Crystal, Case, Functional, Remark, Result
SiH2Br2 adsorbed on W(110), -, rev-vdW-DF2, "some starts fell apart, so it may be short-lived", change in zero-point vibrational energy (ZPVE) upon adsorption -0.04 eV; net charge of the adsorbed species by Bader analysis -0.77 e; change in work function due to adsorption of one adsorbate per 1.14 nm² -0.12 eV; highest-frequency harmonic mode of the adsorbate 1547 1/cm
gaseous Mn(CO)2, name: dicarbonylmanganese, B2GP-PLYP-D3(BJ)//ωB97X-D3(BJ), not checked against measurements; spin-contaminated, vertical ionization potential 6.86 eV; electron affinity (vertical) 0.08 eV
surface dissociation step CH₂NH₂* + * → CH₂NH* + H* on Al/Sc-terminated Al₃Sc(111), -, r²SCAN+rVV10//rev-vdW-DF2, the same calculation in rev-vdW-DF2 missed its lab check, "forward barrier E_a,fwd, referenced to the adsorbed reactant 1.08 eV"
reaction Ti(N(CH3)2)Cl2* → Ti(N(CH3)2)Cl* + Cl* on Al-terminated Al3Ti(110), -, harmonic transition-state theory on rev-vdW-DF2, this method missed its lab check on barriers; the program warned about an electronic state, "log10 of the reverse rate coefficient in s⁻¹ per surface site at 300 °C, for unit coverages of the reacting species 11.3"